DFT results

| formula | case | functional | remark | lower-bound log10 uptake selectivity (rate on H-terminated Si over rate on SiOCH) at 250 °C | lower-bound log10 uptake selectivity (rate on H-terminated Si over rate on SiOCH) at 400 °C | lower-bound log10 uptake selectivity (rate on H-terminated Si over rate on SiOCH) at 550 °C | upper bound on log10 of the ratio of the uptake rate on H-terminated Si to that on SiOCH at 250 °C | upper bound on log10 of the ratio of the uptake rate on H-terminated Si to that on SiOCH at 400 °C | upper bound on log10 of the ratio of the uptake rate on H-terminated Si to that on SiOCH at 550 °C |
|---|---|---|---|---|---|---|---|---|---|
| Si(100)-(2×1), with one H on each dimer atom versus methylated amorphous SiO2 (a model of SiOCH), with 2.8 Si-CH3 and 1.4 OH per nm² | initial uptake of Si2Cl6 after the inhibitor (dimethylamino)trimethylsilane (100 Pa; a layer with a one-molecule gap in each cell wherever it stays, which leaves SiOCH with none), precursor pressure of 10 Pa | transition-state theory on optB88-vdW//r2SCAN+rVV10 (no better than guessing on published processes) | r2SCAN+rVV10 missed its lab check on sticking probabilities; first steps on ideal surfaces, not a film's selectivity; one patch of a glass that a learned potential made; the limits are for a further step that takes 1 s or no time; the slab may have a lower form; this approach missed its lab check on selectivity | -8.2 | -6.1 | -4.7 | -4.9 | -3.5 | -2.6 |